Calculated properties

With GFN1-xTB (tight binding), we obtain for Al12P9Sb2As (Cm) a ΔE_mix vs. R3m Al4P3As and R3m Al4P3Sb of -5.427 meV per atom.